NaAg₂CuHf₂O₆ in C2/m
functional: DFT-r2SCAN
calculated density: 7.34 g cm⁻³
energy above the lowest-energy combination of other phases: 57 meV atom⁻¹
cohesion energy: 5.60 eV per atom

Sm₂WC₂ in P4₂/mnm
functional: DFT-r2SCAN
calculated density: 9.94 g cm⁻³
energy above the lowest-energy combination of other phases: -39 meV atom⁻¹
N(EF): 0.40 per eV per atom

Ba₃V₆O₁₇(O₂) in P1
functional: DFT-r2SCAN
calculated density: 3.96 g cm⁻³
energy above the lowest-energy combination of other phases: 34 meV atom⁻¹
cohesion energy: 5.86 eV per atom

Nd₂ZnO₄ in P4₂/ncm
functional: DFT-r2SCAN
calculated density: 7.32 g cm⁻³
energy above the lowest-energy combination of other phases: 78 meV atom⁻¹

Y₃O₃SeCl in R3̄m
functional: vdW-DF-cx
calculated density: 5.01 g cm⁻³
energy above the lowest-energy combination of other phases: 2 meV atom⁻¹

Ti₈N₈H in F4̄3m, spin polarisation off
functional: DFT-r2SCAN
calculated density: 5.33 g cm⁻³
cohesion energy: 6.28 eV per atom
N(EF): 0.414 per eV per atom

Sr₃SnS₄ in I4̄3m
functional: DFT-r2SCAN
calculated density: 3.91 g cm⁻³
energy above the lowest-energy combination of other phases: 47 meV atom⁻¹
cohesion energy: 4.47 eV per atom

CsRbNi18In16Sb4 in R3m
functional: r2SCAN+rVV10
calculated density: 7.90 g cm⁻³
energy above the lowest-energy combination of other phases: 27 meV atom⁻¹
cohesion energy: 3.84 eV per atom
N(EF): 0.49 per eV per atom

Mg3ZnIn8S16 in P-4m2
functional: r2SCAN+rVV10
calculated density: 4.23 g cm⁻³
energy above the lowest-energy combination of other phases: 0 meV atom⁻¹
cohesion energy: 3.77 eV per atom

Ti₂Al₂N in P3̄m1
functional: DFT-PBEsol
calculated density: 4.02 g cm⁻³
energy above the lowest-energy combination of other phases: 103 meV atom⁻¹
N(EF): 0.69 per eV per atom

Y₃TaN₄ in C2/c
functional: DFT-r2SCAN
calculated density: 7.91 g cm⁻³
cohesion energy: 6.68 eV per atom
N(EF): 0.232 per eV per atom

Pd₂Ta₅Mo₂N₆ in P6₃/mmc
functional: r2SCAN+rVV10
calculated density: 13.37 g cm⁻³
energy above the lowest-energy combination of other phases: 33 meV atom⁻¹
cohesion energy: 7.12 eV per atom
N(EF): 0.19 per eV per atom